According to LAK on r2SCAN geometries, a Zn atom (neighbours O at 1.83, 1.86 and 1.97 Å; nearest metal Zn at 2.76 Å; 3.94 Å from the defect) at interstitial H (charge +1; as a hydroxyl; nearest metals Zn at 2.6 Å, In at 2.6 Å, Ga at 2.6 Å, In at 2.7 Å and Zn at 2.8 Å) in amorphous InGaZnO4 (remark: such values missed their lab check; a learned potential made the glass; includes a lasting rearrangement of the glass) has a quadrupole coupling C_Q of ⁶⁷Zn of 52.3 MHz and a field-gradient asymmetry η of 0.63.